Calculated properties

crystal  symmetry  case  method  surface energy [J/m2]
BeSnAsP  Cc, no. 9  (31-2) facet  r2SCAN  0.9
RbLaSe4  P4/nbm, no. 125  (111) facet  r2SCAN  0.4
FeCo4Al3  Im-3m, no. 229  (211) facet  r2SCAN  2.7
Ac3AlS6  Cmc2_1, no. 36  (110) facet  r2SCAN+rVV10  0.7